SevenNet-l3i5 (machine-learned potential) run on tetragonal BaPbIrGe₂ (I4mm) finished: VRH shear modulus G = 20.92 GPa, aggregate Young's modulus Y (VRH) = 57.06 GPa, C11 = 112.5 GPa, C12 = 56.98 GPa, C13 = 50.25 GPa, C33 = 92.68 GPa
PET-OMat-S (machine-learned potential) run on WPd3 (Pm-3n) finished: VRH shear modulus G = 57.37 GPa, aggregate Young's modulus Y (VRH) = 158.0 GPa, C11 = 418.1 GPa, C12 = 111.8 GPa, C44 = 25.46 GPa, Poisson's ratio (Hill) = 0.377
MACE-MPA-0 (machine-learned potential) run on rhombohedral Ga₆C₃N₂ (R3̄m) finished: VRH shear modulus G = 68.60 GPa, aggregate Young's modulus Y (VRH) = 176.7 GPa, C11 = 251.8 GPa, C12 = 108.4 GPa, C13 = 76.06 GPa, C33 = 231.5 GPa
PET-OMat-S (machine-learned potential) run on rhombohedral Sc₂TeS (R3m) finished: VRH shear modulus G = 48.55 GPa, aggregate Young's modulus Y (VRH) = 121.3 GPa, C11 = 131.7 GPa, C12 = 41.45 GPa, C13 = 57.60 GPa, C33 = 153.6 GPa
PET-OMat-S (machine-learned potential) run on hexagonal Y₂HfCu₆ (P6/mmm) finished: VRH shear modulus G = 21.42 GPa, aggregate Young's modulus Y (VRH) = 59.47 GPa, C11 = 145.0 GPa, C12 = 106.0 GPa, C13 = 69.36 GPa, C33 = 84.92 GPa
DFT-r2SCAN run on rhombohedral CdZrF₆ (R3̄) (remark: doubtful: the cell is unstable against strain in DFT) finished: VRH shear modulus G = 10.86 GPa, aggregate Young's modulus Y (VRH) = 19.49 GPa, C11 = 18.89 GPa, C12 = -12.91 GPa, C13 = 8.33 GPa, C33 = 36.25 GPa
PET-OMAD-S (machine-learned potential) run on orthorhombic BaScAgTe₃ (Cmcm) finished: VRH shear modulus G = 19.61 GPa, aggregate Young's modulus Y (VRH) = 50.38 GPa, Poisson's ratio (Hill) = 0.284, polycrystalline longitudinal elastic wave velocity vl = 3.210 km/s, shear sound speed (polycrystalline) = 1.762 km/s, elastic Debye temperature θD = 189.3 K
SevenNet-0 (machine-learned potential) run on tetragonal BaAl₂SnO₆ (P4/mmm) finished: VRH shear modulus G = 29.14 GPa, aggregate Young's modulus Y (VRH) = 82.71 GPa, C11 = 187.1 GPa, C12 = 185.0 GPa, C13 = 128.7 GPa, C33 = 282.7 GPa
DFT-PBEsol run on orthorhombic Cs₂YbBrCl₃ (Cmmm) finished: VRH shear modulus G = 9.44 GPa, aggregate Young's modulus Y (VRH) = 24.56 GPa, maximum zone-centre vibrational frequency of the computational cell = 281.2 cm-1, ΔE vs. Immm order = -30.93 meV/atom, Poisson's ratio (Hill) = 0.301, polycrystalline longitudinal elastic wave velocity vl = 2.783 km/s
PET-OMat-S (machine-learned potential) run on AgHg2AlS4 (I-42m) finished: VRH shear modulus G = 18.36 GPa, aggregate Young's modulus Y (VRH) = 49.60 GPa, C11 = 71.19 GPa, C12 = 48.79 GPa, C13 = 48.05 GPa, C33 = 67.40 GPa
MACE-MPA-0 (machine-learned potential) run on orthorhombic PdCoNi₆ (Pmm2) finished: VRH shear modulus G = 81.52 GPa, aggregate Young's modulus Y (VRH) = 215.4 GPa, Poisson's ratio (Hill) = 0.321, polycrystalline longitudinal elastic wave velocity vl = 5.768 km/s, shear sound speed (polycrystalline) = 2.960 km/s, elastic Debye temperature θD = 436.7 K
PET-OMat-S (machine-learned potential) run on monoclinic Au₄Hf₂Se₅S (Pm) finished: VRH shear modulus G = 10.05 GPa, aggregate Young's modulus Y (VRH) = 25.33 GPa, Poisson's ratio (Hill) = 0.260, polycrystalline longitudinal elastic wave velocity vl = 1.922 km/s, shear sound speed (polycrystalline) = 1.094 km/s, elastic Debye temperature θD = 122.3 K